Computed values

At the r²SCAN ΔSCF on r²SCAN+rVV10 geometries level, a surface Zn atom (bonded to 3 O, and to N of the adsorbate; 1.1 Å below the adsorbate-free surface's top heavy atom) beside the adsorbed product of the step O-H* + Ga(NMe2)3 → O-Ga(NMe2)2* + HNMe2 on hydroxylated wurtzite ZnO(0001), with 5.6 bridging OH per nm² (coverage 0.92 per nm²) (remark: its lab check passed, but had no case like this; the slab has an unscreened polarization field; the slab's own field lowers the top's lines by roughly 0.2 eV against the substrate's; the product may have lower forms; less sure, as electrons probably drifted into a level that the hole pulls down) shows a core-level Zn 2p3/2 binding-energy shift (relative to the substrate's own line) of 0.24 eV.